DFT results

tetragonal Y2FeAu (space group P4/mmm, no. 123), -0.75% equibiaxial strain in (001) | r2SCAN | mean carrier speed at the Fermi energy: 3.835 10⁵ m/s
Sc3CuO (space group Cmcm), +2% uniaxial strain along [100] | r2SCAN | longest Sc bond length in the first coordination shell: 2.281 Å | strain averaged over the two transverse directions: -0.556 %
rhombohedral Ca8InN4 (space group R-3m, no. 166) | PET-OMat-S (machine-learned potential) | lowest ω_opt(Γ) (< 0 if imaginary): 34.26 1/cm
GdVO4 (space group I41/amd) | HSEsol | total magnetic moment per atom: 1.17 μB/atom